Computed values

We ran HSE06 on r²SCAN geometries on a Zn atom (bonded to 5 O; to 4 O without the defect; 2.38 Å from the defect) at interstitial H (charge -1; as a hydroxyl; nearest metals Zn at 2.4 Å, Zn at 2.5 Å, Ga at 2.6 Å, Ga at 2.8 Å and Zn at 3.0 Å) in amorphous Ga-Zn oxide (Ga:Zn = 1:1) (remark: such values missed their lab check; a learned potential made the glass; metals trap two of the electrons; includes a lasting rearrangement of the glass) and found that its ⁶⁷Zn quadrupole coupling constant (C_Q) is -22.2 MHz.

We ran HSE06 on r²SCAN geometries on a Zn atom (bonded to 4 O; 3.39 Å from the defect) at interstitial H (charge -1; as H on metal; nearest metals Zn at 1.6 Å, Zn at 1.7 Å, Ga at 3.3 Å, Zn at 3.4 Å and Zn at 3.5 Å) in amorphous Ga-Zn-O with Ga:Zn = 1:5 (remark: such values missed their lab check; a learned potential made the glass; usually not the lowest form at this charge; includes a lasting rearrangement of the glass) and found that its ⁶⁷Zn quadrupole coupling constant (C_Q) is 18.3 MHz.

We ran HSE06 on r²SCAN geometries on a Zn atom (bonded to 4 O; 3.84 Å from the defect) at interstitial H (charge +1; as a hydroxyl; nearest metals Zn at 2.4 Å, Zn at 2.5 Å, Zn at 2.6 Å, Zn at 3.2 Å and Zn at 3.2 Å) in amorphous Ga-Zn oxide (Ga:Zn = 1:2) (remark: such values missed their lab check; a learned potential made the glass) and found that its ⁶⁷Zn quadrupole coupling constant (C_Q) is 32.8 MHz.

When a Zn atom (bonded to 4 O; 3.91 Å from the defect) at an O vacancy (charge +2; the missing O was bonded to 1 In and 3 Zn; nearest metals Zn at 2.5 Å, In at 2.8 Å, Zn at 2.9 Å, Zn at 3.0 Å and Zn at 3.1 Å) in amorphous In-Zn-O with In:Zn = 1:2 is calculated with DFT-r2SCAN (remark: such values missed their lab check; a learned potential made the glass), the ⁶⁷Zn quadrupole coupling constant (C_Q) is 25.9 MHz and the EFG tensor asymmetry is 0.89.

We ran LAK on r²SCAN geometries on a Zn atom (bonded to 4 O at 1.90 to 2.03 Å) (the 4th highest in coupling of 4 such) in amorphous In-Zn oxide (In:Zn = 1:3) (defect-free, quenched sample 5) (remark: such values missed their lab check; a learned potential made the glass) and found that its ⁶⁷Zn quadrupole coupling constant (C_Q) is -22.9 MHz.

When a Zn atom (neighbours O at 1.87, 1.92, 2.11 and 2.17 Å; nearest metal Zn at 3.07 Å; 2.75 Å from the defect) at interstitial H (charge +1; as a hydroxyl; nearest metals Zn at 2.3 Å, Zn at 2.4 Å, Zn at 2.8 Å, Zn at 2.8 Å and Zn at 2.8 Å) in amorphous In-Zn-O with In:Zn = 1:5 is calculated with LAK on r²SCAN geometries (remark: such values missed their lab check; a learned potential made the glass; the sign means little, as η is near 1), the ⁶⁷Zn quadrupole coupling constant (C_Q) is -41.1 MHz and the EFG tensor asymmetry is 0.93.